Ba2CaF6 (space group Immm)
functional: DFT-PBEsol
volume per atom: 17.2 A^3/atom

La2CdO2 (space group Fmmm)
functional: r2SCAN+rVV10
volume per atom: 22.5 A^3/atom